Calculated properties

Compound, Case, Method, Remark, Average phonon-defect scattering rate at 2 THz [ns⁻¹], Average phonon-defect scattering rate at 3 THz [ns⁻¹], Average phonon-defect scattering rate at 4 THz [ns⁻¹], Average phonon-defect scattering rate at 6 THz [ns⁻¹], Average phonon-defect scattering rate at 8 THz [ns⁻¹], Average phonon-defect scattering rate at 12 THz [ns⁻¹]
zinc-blende SiC, "Er(Si), charge -1, defect conc. 1E20 cm-3, w/o free-carrier scattering", r2SCAN + T-matrix and Boltzmann transport, this method missed its lab check on dopants that give free carriers; the defect's scattering is probably a little low, 5.2, 430, 230, 73, 95, 73